DFT results

| Compound | System | Functional | Remark | Result |
|---|---|---|---|---|
| initially clean ZrN(100) after adsorption of 19.1 F atoms per nm² | 0.84 nm² supercell | r2SCAN+rVV10 | a rebuilt layer, which a real surface needn't reach; from a provisional projection; the slab may be too thin | mean ICOHP of the intact back bonds to N before the modification (surface Zr bonded to 2 F of the added atoms) -3.64 eV; mean ICOHP of the intact back bonds to N after the modification (surface Zr bonded to 2 F of the added atoms) -3.77 eV |
| β-Si₃N₄(101̄0) with 4.5 NH₂ and 4.5 NH per nm², after adsorbing 3.0 HCl per nm² | 1.32 nm² supercell | r2SCAN+rVV10 | from a provisional projection | mean ICOHP of the intact back bonds to N before the modification (surface Si bonded to 1 Cl of the added atoms) -8.15 eV; mean ICOHP of the intact back bonds to N after the modification (surface Si bonded to 1 Cl of the added atoms) -8.23 eV |
| GaN(0001) (0.75 ML NH₂ and 0.25 ML NH₃ filling the Ga top sites) + 3.8 HF adsorbed per nm² | 1.05 nm² supercell | r2SCAN+rVV10 | from a provisional projection; the polar slab has an unscreened field | mean ICOHP of the intact back bonds to N before the modification (surface Ga bonded to 1 F of the added atoms) -5.63 eV; mean ICOHP of the intact back bonds to N after the modification (surface Ga bonded to 1 F of the added atoms) -5.89 eV |
| HCl-loaded (8.6 per nm²) AlN(101̄0) with one OH bound to each top Al and one H bound to each top N | 0.93 nm² supercell | r2SCAN+rVV10 | a rebuilt layer, which a real surface needn't reach; from a provisional projection; the starting surface has a lower form | mean ICOHP of the intact back bonds to N before the modification (lifted surface Al bonded to 4 Cl of the added atoms) -5.42 eV; mean ICOHP of the intact back bonds to N after the modification (lifted surface Al bonded to 4 Cl of the added atoms) -4.18 eV |